With GFN1-xTB (tight binding), we obtain for GeSi3 [P-6m2, hexagonal] (-3% (0001) biaxial strain) a volume of 21.6 Å³/atom.
Calculations on Ga2Ru [Fddd, orthorhombic] with PBEsol yield a volume of 13.9 Å³/atom.
Calculations on InGaS2 [P21/m] (+0.8% biaxial strain in the (010) plane) with LDA yield a calculated smallest direct gap of 1.146 eV.
With r2SCAN, we obtain for orthorhombic PtSi [Pnma] (-2% uniaxial strain along [001]) a density of states within about 0.2 eV of the Fermi level of 0.216 states/eV per atom, an energy relative to the unstrained cell of 4.111 meV/atom and a uniaxial stress, positive in tension of -4.430 GPa.
With r2SCAN, we obtain for Ba2AlNbO6 (barium aluminum niobate) [Fm-3m, cubic] (+2.4% uniaxial strain parallel to [111]) a volume of 12.9 Å³/atom.
With HSE06, we obtain for Zn2Ni3Ba [P6/mmm, hexagonal] a density of states within about 0.2 eV of the Fermi level of 0.336 states/eV per atom.
Calculations on Ga7N2P4As [R3m, rhombohedral] with r2SCAN (remark: without LO-TO splitting) yield a top optical phonon of 610 cm-1.
Calculations on RuPdSi [F-43m] with r2SCAN yield a density of 8.789 g/cm³, a mean distance to the nearest neighbour of 2.436 Å, a lattice constant a of 5.626 Å and a mean distance from the Ru site to its 4 nearest neighbours of 2.436 Å.
Calculations on AlFe2La2SiC [Cm, monoclinic] with HISS yield a volume of 18.0 Å³/atom.
Calculations on hexagonal lanthanum sesquioxide ([0001]–[11-20] shear strain: +3.6%) with HSE06 yield a calculated smallest direct gap of 5.398 eV. In experiments on La2O3 (C-form, Ia-3), the optical gap is 5.6 eV (film, onset of strong absorption, UV absorption edge).
With SevenNet-l3i5 (machine-learned potential), we obtain for Ni2YGe [R-3m, rhombohedral] a shear modulus (Hill average) of 45.19 GPa, a Young's modulus (Hill average) of 119.0 GPa, an elastic constant C11 of 203.2 GPa, an elastic constant C12 of 89.73 GPa, an elastic constant C13 of 63.38 GPa and an elastic constant C33 of 153.6 GPa.
With rVV10, we obtain for Ni3Ru2 [C2/m, monoclinic] a density of states within about 0.4 eV of the Fermi level of 1.513 states/eV per atom, a spin polarisation near the Fermi level of -19.09 % and a largest spin moment on one atom of 0.474 μB.
With r2SCAN, we obtain for CuIr2Ta [I4/mmm, tetragonal] (+1.6% (001) biaxial strain) (remark: without LO-TO splitting) a top optical phonon of 202 cm-1.
With HSE06, we obtain for HgCd3SSe3 [Pm, monoclinic] a mean electron mass of 0.10 m_e.
With LDA, we obtain for PbAl3Ta2 [Fmmm, orthorhombic] a density of states within about 0.2 eV of the Fermi level of 0.381 states/eV per atom.
With HSE06, we obtain for Cu2BaSiTe3Se [Cm, monoclinic] a mean electron mass of 0.39 m_e.